r²SCAN+D3(BJ) predicts that an ultrathin sheet of ZnTeMoO6 [P2_12_12] (N = 2 layers) has an ionization energy of 8.14 eV.
HISS predicts that the (001) CdTlBr3 surface [Pnma] (thickness t = 22.8 Å) has an ionization energy of 7.16 eV.
PBEsol+U gives the (110) surface of BaMnAs2O8 [C2/m] (8.9 Å film) (remark: not the ground state) an ionization energy of 6.21 eV.
TASK gives the (100) Al3As2Sb surface [Pmn2_1] (thickness t = 12.4 Å) an ionization energy of 5.51 eV.
TASK gives Br_I in a sheet of ThNI (doped with 12.5% bromine) an ionization energy of 6.23 eV.
hybrid DFT (HSE06) gives an ultrathin sheet of TlCaI3 an ionization energy of 6.53 eV.
SG4 predicts that the (110) surface of Cs2KRhCl6 [Fm-3m] (7.4 Å film) has an ionization energy of 5.00 eV.
DFT (r2SCAN) predicts that the (010) HgCd3SeTe3 surface [Cm] (thickness t = 9.1 Å) has an ionization energy of 5.57 eV.
DFT-PBEsol gives the (110) beta-Co2P2O7 surface (thickness t = 5.0 Å) an ionization energy of 5.68 eV.
DFT (LDA) gives an ultrathin sheet of ZrTl4Se4 [C2/m] (N = 2 layers) an ionization energy of 4.66 eV.
hybrid DFT (HSE06) gives the (001) PtCs4O4 surface [I4/m] (thickness t = 8.8 Å) (remark: doubtful: this k-mesh is coarse for a metal) an ionization energy of 3.21 eV.
DFT (LDA) gives the (010) MgSbSe2I surface [C2/m] (thickness t = 6.1 Å) an ionization energy of 5.22 eV.
DFT-PBEsol predicts that an ultrathin sheet of MoTaSe3Te has an ionization energy of 5.23 eV.
DFT (r2SCAN) predicts that the (10-10) CrLiRb2Br6 surface [P-3m1] (thickness t = 12.6 Å) has an ionization energy of 6.01 eV.
HISS predicts that the (100) surface of BaCaCdAs2 [Cmc21] (4.4 Å film) has an ionization energy of 3.01 eV.
DFT-PBEsol gives the (101) tetragonal CdAg2I4 surface [I-42m] (thickness t = 17.0 Å) an ionization energy of 5.93 eV.
DFT (r2SCAN) predicts that the (100) Au3Rb5O2 surface [Pbam] (thickness t = 14.6 Å) has an ionization energy of 2.65 eV.
DFT (LDA) predicts that the (010) surface of Hg3Se2Te [Cc] (13.3 Å film) has an ionization energy of 5.28 eV.
MS-PBEl predicts that the (11-20) surface of SrGa2Si2 [P-3m1] (8.4 Å film) has an ionization energy of 3.17 eV.
r²SCAN+D3(BJ) gives an ultrathin sheet of GeAsSe [C2/m] (N = 5 layers) an ionization energy of 4.96 eV.
DFT (LDA) predicts that the (110) Sc4GeTe4 surface [C2/m] (thickness t = 15.1 Å) has an ionization energy of 4.55 eV.
DFT-PBEsol gives the (311) alpha-CaF2 surface (thickness t = 16.3 Å) an ionization energy of 7.37 eV. As measured, CaF2 (Fm-3m) has an ionisation energy of 11.96 eV (printed as work function, counted from valence band top).
mTASK predicts that the (010) surface of Na2PtS2 [Immm] (6.6 Å film) has an ionization energy of 4.60 eV.
DFT (r2SCAN) gives the (100) HgCd2SSe2 surface [I-4m2] (thickness t = 8.5 Å) an ionization energy of 5.81 eV.